Calculated properties

Crystal  System  Method  Remark  Formation energy (gas-phase references: CH4, NH3, H2) [eV]  Change in adsorption energy relative to the clean surface (positive = weaker binding) [eV]
CNC(CH2)NC adsorbed on CN-precovered Ru(0001) with 3.9 CN per nm²  supercell area of 1.02 nm²  RPBE//rev-vdW-DF2  the same calculation in rev-vdW-DF2 missed its lab check on clean surfaces; the layer rearranges into a higher form than its reference, and a lower one may exist  8.15  0.74